{"formula": "Hg3SnS4(100)", "sg": "I-42m, tetragonal", "case": "9.0 Å film", "xc": "PBEsol", "E_vac − E_F [eV]": 4.33}
{"formula": "ScPtPdIn", "sg": "F-43m", "case": "(110) surface, 9.2 Å film", "xc": "HSE06", "E_vac − E_F [eV]": 4.06}
{"formula": "Cu2YCaGe2(11-20)", "sg": "P-3m1, trigonal", "case": "8.4 Å film", "xc": "HISS", "E_vac − E_F [eV]": 4.09}
{"formula": "AuSrP(100)", "sg": "I-4m2, tetragonal", "case": "8.6 Å film", "xc": "r²SCAN", "E_vac − E_F [eV]": 3.26}
{"formula": "InCu3Ag(001)", "sg": "P-1, triclinic", "case": "18.2 Å film", "xc": "r²SCAN", "E_vac − E_F [eV]": 4.43}
{"formula": "Al3CuIr2Ru2(10-10)", "sg": "R-3m, rhombohedral", "case": "4.9 Å film", "xc": "PBEsol", "E_vac − E_F [eV]": 4.88}
{"formula": "GaPdNb(110)", "sg": "I4mm, tetragonal", "case": "12.3 Å film", "xc": "optB86b-vdW", "E_vac − E_F [eV]": 4.43}
{"formula": "VTi2HfO8", "case": "(001)-oriented slab, about 10 Å thick (on the ordered crystal's own axes), with S for the outermost O", "xc": "HSE06", "remark": "doubtful: the k-mesh, or the interpolation on it, may be too coarse", "E_vac − E_F [eV]": 6.22}
{"formula": "GeP", "sg": "P-3m1", "case": "sheet, 4 layers", "xc": "HSE06+D3(BJ)", "remark": "doubtful", "E_vac − E_F [eV]": 4.47}
{"formula": "Ni4W(101)", "sg": "I4/m, tetragonal", "case": "11.9 Å film", "xc": "LDA", "E_vac − E_F [eV]": 5.07}
{"formula": "Mo2Ta5", "case": "(0001)-oriented slab, about 13 Å thick ({111} on the underlying cubic axes), with Nb for the outermost Ta", "xc": "PBEsol", "E_vac − E_F [eV]": 3.63}
{"formula": "NbCoTe2", "sg": "Cmce", "case": "sheet, 1 layer", "xc": "HSE06+D3(BJ)", "E_vac − E_F [eV]": 4.70}
{"formula": "dicobalt carbide (Co2C)", "sg": "Pnnm, orthorhombic", "case": "(110) slab, 12.2 Å film", "xc": "PBEsol", "E_vac − E_F [eV]": 4.43}
{"formula": "ZnAuYLa(110)", "sg": "P4mm, tetragonal", "case": "10.2 Å film", "xc": "HSE06", "E_vac − E_F [eV]": 3.18}
{"formula": "PtRh3(100)", "sg": "I4/mmm, tetragonal", "case": "5.7 Å film", "xc": "HSE06", "E_vac − E_F [eV]": 5.15}
{"formula": "Hf3Se4(110)", "sg": "C2/m, monoclinic", "case": "13.7 Å film", "xc": "HSE06", "E_vac − E_F [eV]": 4.07}